Crystal, Symmetry, Method, Result
RbKCa2P2, P4/nmm, HSE06, calculated direct gap Eg^dir 2.63 eV
cubic BaRhO3, "Pm-3m, No. 221", r2SCAN, E_form -1.76 eV/atom